DFT results

Calculations on CaCu2SiS4 (space group I-42m) with mTASK (remark: doubtful) yield an electron effective mass m* of 0.65 m₀.
With r2SCAN, we obtain for monoclinic H4 S2 Sc4 Se1 Te1 (space group C2/m, no. 12) an electron effective mass m* of 0.33 m₀.
Calculations on monoclinic Hg1 I1 O2 Sb1 (space group P2$_{1}$/m, no. 11) with HSE06 (remark: doubtful: it relaxed to a cell whose proportions differ from the given one's by over 8%) yield an electron effective mass m* of 1.19 m₀.
With r2SCAN, we obtain for monoclinic Au2 Hg1 S3 Si1 Te1 (space group Cm, no. 8) (remark: doubtful) an electron effective mass m* of 0.48 m₀.
With r2SCAN+rVV10, we obtain for tetragonal Ba2 Br2 F1 H1 (space group P$\bar{4}$m2, no. 115) an electron effective mass m* of 0.53 m₀.
Calculations on tetragonal Au1 O2 Rb5 Te1 (space group P4/mmm, no. 123) with LAK yield an electron effective mass m* of 0.92 m₀.
With LDA, we obtain for rhombohedral F6 Na1 Ru1 (space group R$\bar{3}$, no. 148) (remark: doubtful) an electron effective mass m* of 5.11 m₀.
With HISS, we obtain for monoclinic Al2 B2 Ga1 P5 (space group Cm, no. 8) an electron effective mass m* of 0.32 m₀.